WC gives TiTaW6 (Pmmm) ((001) plane strained biaxially by +1.6%) a density of states within about 0.2 eV of the Fermi energy of 0.525 states/eV per atom. PBEsol predicts that ordered Ga0.5Al0.5N (P3m1) ((0001) plane strained biaxially by -2%) has an average electron effective mass of 0.25 m₀. LDA predicts that ordered Ga1.5Al0.5NP (Cm) (remark: doubtful: it includes the strain energy of another functional's geometry) has a formation enthalpy of -0.38 eV per atom. PBEsol predicts that Ba2TiO4 (I4/mmm) has a shear modulus (VRH average) of 59.27 GPa, an isotropic Young's modulus in the Voigt–Reuss–Hill (VRH) scheme of 151.8 GPa, a C11 of 213.0 GPa, a C12 of 78.18 GPa and a C13 of 68.61 GPa.